formula  theory  remark  free energy of adsorption with harmonic vibrational contributions at 200 °C and 10 Pa [eV]  free energy of adsorption with harmonic vibrational contributions at 300 °C and 10 Pa [eV]  free energy of adsorption with harmonic vibrational contributions at 400 °C and 10 Pa [eV]
AlClI2 adsorbed on Al-terminated Ni2Al3(10-11)  optB88-vdW//rev-vdW-DF2  the same calculation in rev-vdW-DF2 missed its lab check on binding energies  -1.59  -1.33  -1.06
IrO₂ on the (100) surface of iridium  optB88-vdW//rev-vdW-DF2  the same calculation in rev-vdW-DF2 missed its lab check on binding energies  -3.48  -3.20  -2.92
C₆H₆ on the (100) surface of rhodium  RPBE//rev-vdW-DF2  the same calculation in rev-vdW-DF2 missed its lab check on binding energies  0.03  0.28  0.54
Al(N(CH₃)₂)Cl₂ adspecies on the Al-terminated (100) surface of NiAl  RPBE//rev-vdW-DF2  the same calculation in rev-vdW-DF2 missed its lab check on binding energies  -0.44  -0.15  0.14